Computed values

Formula & Symmetry & Theory & min. optical phonon freq. at Γ (imag. as negative) [cm⁻¹] \\
\hline
CuCdOS & P4/nmm & GGA-PBEsol & 26.61 \\